ωB97M-V//PBE0-D3(BJ) run on the gas-phase reaction Te(OMe)2 → TeH(OMe) + HCHO (remark: not checked against measurements) finished: activation enthalpy at 298 K (one step) = 194.2 kJ/mol, Gibbs energy of activation at 298 K and 1 bar (one step) = 197 kJ/mol, Gibbs energy of activation at 500 K and 1 bar (one step) = 198 kJ/mol, Gibbs energy of activation at 700 K and 1 bar (one step) = 198 kJ/mol
ωB97M(2)//PBE0-D3(BJ) run on the gas-phase reaction Si3H8 → Si(SiH3)2 + H2 (remark: the same calculation in ωB97M-V missed its lab check; the saddle lies below the separated products) finished: activation enthalpy at 298 K (one step) = 201.9 kJ/mol
CCSD(T)//PBE0-D3(BJ) run on gas-phase reaction BBr3 + NH3 → BBr2(NH2) + HBr (remark: not checked against measurements; the barrier from the reactants' complex may be much higher) finished: activation enthalpy at 298 K (one step, from separated reactants) = 5.8 kJ/mol
optB88-vdW//PBE0-D3(BJ) run on gas-phase reaction SiI3OCH(CH3)2 → CH3CHCH2 + SiI3OH (remark: the same calculation in ωB97M-V missed its lab check on main-group barriers) finished: activation enthalpy at 298 K (one step) = 185.1 kJ/mol
PW6B95-D3(BJ)//ωB97X-D3(BJ) run on gas-phase reaction Mo(N(CH3)2)4 + SiH3OH → Mo(N(CH3)2)3(OSiH3) + HN(CH3)2, second reactant: a molecular model of a lone silanol, in its smallest model; surface modeled: silica (remark: not checked against measurements) finished: activation enthalpy at 298 K (from separated reactants, singlet path) = -14.7 kJ/mol
ωB97M-V//ωB97X-D3(BJ) run on gas-phase oxidative addition IrCp(CO) + SiH2Cl2 → Ir(SiH2Cl)CpCl(CO) (remark: this method missed its lab check on activation energies; a lower saddle may exist; strong spin-orbit coupling is left out) finished: activation enthalpy at 298 K (from separated reactants, triplet path) = 22.3 kJ/mol
ωB97M-V//ωB97X-D3(BJ) run on gas-phase protolysis RhCp(CO)2 + N2H4 → Rh(NH2NH)(CO)2 + CpH (remark: this method missed its lab check on activation energies) finished: activation enthalpy at 298 K (from separated reactants, singlet path) = 126.2 kJ/mol
r2SCAN-D4//PBE0-D3(BJ) run on the gas-phase reaction B(NEtMe)3 + H2O → B(NEtMe)2(OH) + HNEtMe (remark: not checked against measurements; the barrier from the reactants' complex may be much higher) finished: activation enthalpy at 298 K (one step, from separated reactants) = 89.9 kJ/mol
ωB97M-V//PBE0-D3(BJ) run on gas-phase reaction CH3CH(OH)CH2NCH2 → CH2CHCH2NCH2 + H2O (remark: this method missed its lab check on main-group barriers) finished: activation enthalpy at 298 K (one step) = 271.6 kJ/mol
ωB97M-V//PBE0-D3(BJ) run on gas-phase reaction Hf(NHtBu)4 → Hf(NH2)(NHtBu)3 + Me2C=CH2 (remark: not checked against measurements) finished: activation enthalpy at 298 K (one step) = 291.6 kJ/mol, Gibbs energy of activation at 298 K and 1 bar (one step) = 291 kJ/mol, Gibbs energy of activation at 500 K and 1 bar (one step) = 290 kJ/mol, Gibbs energy of activation at 700 K and 1 bar (one step) = 289 kJ/mol
ωB97M-V//ωB97X-D3(BJ) run on the gas-phase reaction Si(OCH3)3(CH2CH2CH3) + HOSiH2OSiH2OH → Si(OCH3)2(CH2CH2CH3)(OSiH2OSiH2OH) + CH3OH, path: proton relay through the neighboring OH; second reactant: a molecular model of a pair of neighbouring silanols; surface modeled: silica (remark: not checked against measurements; the direct proton transfer may be lower) finished: activation enthalpy at 298 K (from separated reactants, singlet path) = 69.0 kJ/mol
CCSD(T)//PBE0-D3(BJ) run on gas-phase reaction Bi(OEt)3 → Bi(OH)(OEt)2 + C2H4 (remark: not checked against measurements) finished: activation enthalpy at 298 K (one step) = 251.9 kJ/mol
PBE0-D3(BJ) run on gas-phase reaction AlH2(dmap) → AlH2(CH3N(CH2)CH3) + CH3CHO, dmap: 1-dimethylamino-2-propoxide (remark: the same calculation in ωB97M-V missed its lab check on main-group barriers; the saddle lies below the separated products) finished: activation enthalpy at 298 K (one step) = 243.6 kJ/mol, activation entropy at 298 K and 1 bar (one step) = 19 J/(mol K)
r2SCAN-D4//ωB97X-D3(BJ) run on the gas-phase ligand exchange BBr3 + SiH2Cl2 → BBr2Cl + SiH2BrCl (remark: not checked against measurements) finished: activation enthalpy at 298 K (from separated reactants, singlet path) = 106.1 kJ/mol
PBE0-D3(BJ) run on the gas-phase reaction BH2(OH) → BH + H2O (remark: not checked against measurements; the saddle lies below the separated products) finished: activation enthalpy at 298 K (one step) = 468.6 kJ/mol, activation entropy at 298 K and 1 bar (one step) = 12 J/(mol K)
r2SCAN-D4//PBE0-D3(BJ) run on gas-phase reaction Si(OH)(OtBu)3 → Si(OH)2(OtBu)2 + Me2C=CH2 (remark: not checked against measurements) finished: activation enthalpy at 298 K (one step) = 208.1 kJ/mol
RPBE//PBE0-D3(BJ) run on gas-phase reaction Al(CH3CH(CH2)CH3)Br2 → AlHBr2 + CH3C(CH2)CH3 (remark: the same calculation in ωB97M-V missed its lab check on main-group barriers) finished: activation enthalpy at 298 K (one step) = 106.6 kJ/mol
PBE0-D3(BJ)//ωB97X-D3(BJ) run on the gas-phase protolysis NiCl2 + HCOOH → Ni(HCOO)Cl + HCl (remark: the same calculation in ωB97M-V missed its lab check on activation energies; the saddle lies below the separated products) finished: activation enthalpy at 298 K (from separated reactants, triplet path) = -26.7 kJ/mol
PBE0-D3(BJ)//ωB97X-D3(BJ) run on gas-phase reaction Si(CH3)3(NHSi(CH3)3) + B(OH)(OSiH3)2 → Si(CH3)3(OB(OSiH3)2) + Si(CH3)3(NH2), second reactant: a molecular model of boron's hydroxyl; surface modeled: silica (remark: not checked against measurements) finished: activation enthalpy at 298 K (from separated reactants, singlet path) = 69.0 kJ/mol
PW6B95-D3(BJ)//ωB97X-D3(BJ) run on gas-phase reaction HfCpCl3 + Si(NH2)(OSiH3)3 → Hf(NHSi(OSiH3)3)Cl3 + CpH, second reactant: a molecular model of an amino group on oxide; surface modeled: silicon oxynitride (remark: not checked against measurements; another of the model's groups binds in the highest saddle, which may lie too low) finished: activation enthalpy at 298 K (from separated reactants, singlet path) = 73.2 kJ/mol
PBE0-D3(BJ) run on gas-phase reaction Mo(OEt)5 → MoH(OEt)4 + MeCHO (remark: not checked against measurements) finished: activation enthalpy at 298 K (one step) = 176.9 kJ/mol, activation entropy at 298 K and 1 bar (one step) = -4 J/(mol K)
CCSD(T)//PBE0-D3(BJ) run on gas-phase reaction ZrMe4 + NH3 → ZrMe3(NH2) + CH4 (remark: not checked against measurements; the barrier from the reactants' complex may be much higher) finished: activation enthalpy at 298 K (one step, from separated reactants) = 29.7 kJ/mol
PW6B95-D3(BJ)//ωB97X-D3(BJ) run on gas-phase ligand exchange SiH2Cl2 + SiH2Cl2 → SiHCl3 + SiH3Cl (remark: not checked against measurements) finished: activation enthalpy at 298 K (from separated reactants, singlet path) = 158.1 kJ/mol
r2SCAN-D4//PBE0-D3(BJ) run on gas-phase reaction Mo(acac)3 → Mo(acac)2(CH3) + CH3C(O)CHCO, acac: acetylacetonate (remark: the same calculation in ωB97M-V missed its lab check on main-group barriers; the saddle lies below the separated products; a bond opens before this saddle, over an unknown barrier) finished: activation enthalpy at 298 K (one step) = 237.9 kJ/mol